First-principles data

1. cubic perovskite cesium lead bromide: GW (G0W0 from LDA) theoretical VBM–CBM gap 2.45 eV